DFT results

Crystal & Case & Theory & Remark & Adsorption energy (negative if bound) [eV] \\
\hline
N2 adsorbed on dried amorphous SiO2, with strained, exposed Si and 1.4 free OH per nm² & coverage 0.69 per nm², intact & rev-vdW-DF2//r²SCAN+rVV10 & the same calculation in r2SCAN+rVV10 missed its lab check; one small patch, and a learned potential made the glass; the surface is metastable, as it has a lower form & -0.18 \\